Simulation summary

Formula, Space group, Case, Functional, Mean distance from H to 2 Hf neighbours (for the defect's H) [Å], Mean distance from C to 4 Hf neighbours (for the defect's C) [Å], Net spin moment [μB]
o-hafnium(IV) oxide, "Pca2₁, No. 29", "hydrogen–carbon complex (Hᵢ–C_O), C1-symmetric defect at the 4-fold O site, q = -3", DFT-r2SCAN, 2.001, 2.105, 0